Simulation summary

According to r2SCAN-D4/SMD//B3LYP-D4, the cleavage of the Ge–F bond in Ge(OH)3-F by aqueous H3PO4 (3 further explicit waters, etchant at 1 mol/L, associative path) (remark: this method missed its lab check) has a Gibbs energy barrier at 25 °C (largest rise from the reactants or any minimum reached first) of 43.3 kJ/mol and a log10 of the Eyring rate per bond in s⁻¹ (25 °C, 1 mol/L of etchant) of 5.2. At the rev-vdW-DF2 on r2SCAN+rVV10 geometries level, Au adatom on free-standing single-layer 1H-MoS2 under 4% biaxial tensile strain, with one S vacancy in the top face and one in the bottom face as close as possible (remark: not checked against measurements; leaving the opening costs more) shows a barrier to pass through the sheet from where it lands of 1.21 eV. According to G0W0@ωB97X-D3(BJ)//ωB97X-D3(BJ), gaseous Co(CO)2(NO)(CNMe) (name: dicarbonyl(methyl isocyanide)(nitrosyl)cobalt) (remark: not checked against measurements; spin-contaminated) has a binding energy of occupied level 13 (counted from the highest, with levels of like energy grouped) of 14.6 eV, a binding energy of occupied level 14 (counted from the highest, with levels of like energy grouped) of 15.4 eV, a binding energy of occupied level 15 (counted from the highest, with levels of like energy grouped) of 15.7 eV, a binding energy of occupied level 16 (counted from the highest, with levels of like energy grouped) of 16.2 eV, a binding energy of occupied level 17 (counted from the highest, with levels of like energy grouped) of 16.7 eV and a binding energy of occupied level 18 (counted from the highest, with levels of like energy grouped) of 16.9 eV. According to DD-r2SCAN, an arsenic-vacancy complex (VC–AsC) in C (carbon) (Fd-3m) (net spin 1 μB at charge 0 and 0 μB at charge -1) has a transition level above valence band (0/-1) of 1.46 eV and a transition level below conduction band (0/-1) of 4.13 eV. According to B3LYP-D4/C-PCM, the aqueous cleavage of the Si-O bond of Si(OH)3-OB(OH)2 (a cluster model of borosilicate glass) by HF2⁻ with NH4⁺ (3 further explicit waters, etchant at 1 mol/L, its parts already together, associative path) (remark: this method missed its lab check) has a Gibbs energy rise at 25 °C (between the two points that set ωB97M-V's barrier) of 38.8 kJ/mol. At the r2SCAN on r2SCAN+rVV10 geometries level, the reaction Si-O + HCl → Si-Cl + H-O of one molecule with one Si-O bond in HfSiO4 in non-crystalline form (at the bond with the lowest transition state found) (remark: barely checked against measurements; a learned potential made the glass; probably about 0.2 eV too low, to judge by coupled cluster on molecules; the search is unsure in glasses with a metal; the molecule may have easier ways to react; the attacked bond doesn't fully break; includes the molecule's move from another atom, where it may react more easily) shows an activation barrier (from the molecule's lowest state beside the bond) of 0.92 eV. According to DFT-PBEsol, Hf0.5Zr0.5O2 (polar orthorhombic Pca2₁) doped with Ga on 12.5% of the cation sublattice and charge-balanced by vacancies on 3.12% of O sites (clamped to the polar phase's (001) plane at +2% biaxial strain, in its own lowest orientation, one quasi-random Hf14Zr14Ga4O62 cell) (remark: not checked against measurements) has a shortest edge of the pseudocubic cell of 4.962 Å, a middle edge of the pseudocubic cell of 5.114 Å and a longest edge of the pseudocubic cell of 5.349 Å. At the r2SCAN+rVV10 level, the band of the antisymmetric C-H stretch of CH3 bonded to Si (6 modes per cell) at the reacting site before the step O-SiMe3* + AlCl3 → O-AlCl2* + SiMe3Cl (earlier: SiMe3(NMe2) binds at O-H and loses NMe2 as HNMe2) on SiO2(101) (α-cristobalite, 4.9 single silanols/nm²) (1.6 nm² cell) (remark: such values missed their lab check in r2SCAN+rVV10) shows a harmonic wavenumber of the band's lowest mode of 3089 cm-1, a harmonic wavenumber of the band's highest mode of 3098 cm-1, a harmonic wavenumber (as seen by a field normal to the surface) of 3097 cm-1 and a harmonic wavenumber (as seen by a field parallel to the surface) of 3091 cm-1.